Calculated properties

Compound  Space group  Method  Remark  Resistivity ρ at 300 K [μΩ-cm]
C2HfSb2Sc3  P3m1  r2SCAN meta-GGA  doubtful  63.9
C2Hf3N2Zr  Pmm2  DFT (PBEsol)  -  11.0